a-Ga-Zn-O (cation ratio Ga:Zn = 5:1), O atom (bonded to 3 Ga; 3.15 Å from the defect) at interstitial H (charge +1; as a hydroxyl; nearest metals Ga at 2.4 Å, Ga at 2.5 Å, Ga at 2.5 Å, Zn at 3.0 Å and Ga at 3.1 Å) / HSE06 on r2SCAN geometries (remark: such values missed their lab check; a learned potential made the glass) / electric quadrupole coupling constant C_Q of the O-17 nucleus 6.72 MHz
amorphous In-Ga-Zn-O (In:Ga:Zn = 2:1:2), O atom (bonded to 1 In and 2 Zn; 3.78 Å from the defect) at an O vacancy with one H 3.5 Å away (charge -1; as H on metal; the missing O was bonded to 2 In and 1 Zn; the metals nearest to the vacant site are In at 1.6 Å, Zn at 1.7 Å, Zn at 1.8 Å, In at 3.6 Å and Zn at 4.0 Å) / r²SCAN (remark: such values missed their lab check; a learned potential made the glass; metals trap two of the electrons, and in HSE06 such forms are almost never as stable as charge +1) / electric quadrupole coupling constant C_Q of the O-17 nucleus 4.86 MHz / asymmetry parameter η of the electric field gradient tensor 0.83
a-In-Zn-O (cation ratio In:Zn = 1:2), O atom (bonded to 1 In and 3 Zn; 2.73 Å from the defect) at interstitial H (charge -1; as a hydroxyl; nearest metals Zn at 2.4 Å, In at 2.5 Å, Zn at 2.6 Å, In at 2.7 Å and Zn at 2.7 Å) / LAK on r2SCAN geometries (remark: such values missed their lab check; a learned potential made the glass; it may ionize in a larger cell; metals trap two of the electrons, and in HSE06 such forms are almost never as stable as charge +1) / electric quadrupole coupling constant C_Q of the O-17 nucleus 0.78 MHz
a-Ga-Zn-O (cation ratio Ga:Zn = 2:1), O atom (bonded to 3 Ga; 3.68 Å from the defect) at interstitial H (charge -1; as a hydroxyl; nearest metals Ga at 2.4 Å, Zn at 2.4 Å, Zn at 2.5 Å, Ga at 3.0 Å and Ga at 3.4 Å) / LAK on r2SCAN geometries (remark: such values missed their lab check; a learned potential made the glass; metals trap two of the electrons; includes a lasting rearrangement of the glass) / electric quadrupole coupling constant C_Q of the O-17 nucleus -4.02 MHz
a-In-Zn-O (cation ratio In:Zn = 2:1), O atom (bonded to 1 In and 3 Zn; to 2 In and 2 Zn without the defect; 2.52 Å from the defect) at an O vacancy (charge +2; the missing O was bonded to 2 In and 2 Zn; nearest metals Zn at 2.0 Å, In at 2.2 Å, Zn at 2.3 Å, In at 2.4 Å and In at 3.6 Å) / HSE06 on r2SCAN geometries (remark: such values missed their lab check; a learned potential made the glass; includes a lasting rearrangement of the glass; the sign means little, as η is near 1) / electric quadrupole coupling constant C_Q of the O-17 nucleus 3.62 MHz
a-In-Ga-O (cation ratio In:Ga = 2:1), O atom (bonded to 1 In and 2 Ga; 3.16 Å from the defect) at an O vacancy (charge +2; the missing O was bonded to 2 In and 1 Ga; nearest metals Ga at 2.1 Å, In at 2.3 Å, In at 2.4 Å, In at 3.4 Å and In at 3.6 Å) / LAK on r2SCAN geometries (remark: such values missed their lab check; a learned potential made the glass) / electric quadrupole coupling constant C_Q of the O-17 nucleus 5.68 MHz
amorphous In-Ga-Zn-O (In:Ga:Zn = 1:3:2), O atom (bonded to 1 In and 3 Ga; 3.11 Å from the defect) at interstitial H (charge -1; as H on metal; nearest metals Ga at 1.6 Å, Zn at 1.8 Å, Ga at 3.1 Å, In at 3.2 Å and Ga at 3.3 Å) / r²SCAN (remark: such values missed their lab check; a learned potential made the glass; usually not the lowest form at this charge; the sign means little, as η is near 1) / electric quadrupole coupling constant C_Q of the O-17 nucleus 3.30 MHz / asymmetry parameter η of the electric field gradient tensor 0.90
amorphous Ga-Zn oxide (Ga:Zn = 1:1), O atom (bonded to 2 Ga and 1 Zn; 3.20 Å from the defect) at interstitial H (charge -1; as a hydroxyl; nearest metals Zn at 2.5 Å, Ga at 2.5 Å, Zn at 2.5 Å, Ga at 2.6 Å and Ga at 3.0 Å) / HSE06 on r2SCAN geometries (remark: such values missed their lab check; a learned potential made the glass; metals trap two of the electrons; includes a lasting rearrangement of the glass) / electric quadrupole coupling constant C_Q of the O-17 nucleus 5.86 MHz